Calculated properties

Formula & Case & Method & Remark & d(Cl–W) [Å] & Δz above the uppermost heavy atom of the adsorbate-free surface [Å] \\
\hline
adsorbate-free Cu(111) & Cl atom (bonded to W) of intact adsorbed WCl5, surface coverage 1.14 nm⁻² & r2SCAN+rVV10 & may be in another magnetic state & 2.30 & 4.5 \\